Q: What does HSE06-D3(BJ)//r2SCAN+rVV10 give for the etch reaction ScF3(s) + CH3SH(g) → ScF2(SCH3)(g) + HF(g) of ScF₃ bulk (space group Pm-3m) (remark: only r2SCAN+rVV10 has a lab check's verdict)?
A: The overall reaction energy per atom removed is 4.55 eV.

Q: What does LAK on r2SCAN geometries give for an O atom (bonded to 3 Ga; to 4 Ga without the defect; 3.66 Å from the defect) at an O vacancy holding two H (charge +2; as one H on metal and a hydroxyl; the missing O was bonded to 1 In, 1 Ga and 1 Zn; nearest metals Ga at 2.0 Å, In at 2.2 Å, Zn at 2.2 Å, Ga at 3.2 Å and Ga at 3.8 Å) in amorphous In-Ga-Zn oxide (In:Ga:Zn = 1:4:1) (remark: such values missed their lab check; a learned potential made the glass)?
A: The quadrupole coupling C_Q of ¹⁷O is 5.25 MHz.

Q: What does rev-vdW-DF2//r2SCAN+rVV10 give for Pt(MeCp)Me3 adsorbed on aminated monoclinic HfO2(001), with 3.8 bridging NH2 and 3.8 bridging OH per nm² (coverage 0.95 per nm², intact) (remark: not checked against measurements; the surface is metastable, as it has a lower form)?
A: The adsorption energy (negative if bound) is -0.55 eV.

Q: What does r2SCAN+rVV10 give for N,H-codoped polar orthorhombic HfO₂ (Pca2_1) with N on 3.12% and H on 3.12% of the anion sites (stress-free, Hf32O60N2H2 cell, uniform polarization reversal through the tetragonal structure) (remark: not checked against measurements)?
A: The switching barrier is 78.8 meV per formula unit, the energy of the reversed state relative to the start, with the dopants left in place is 15.1 meV per formula unit and the spontaneous polarization (half the charge switched along c) is 50.7 μC/cm².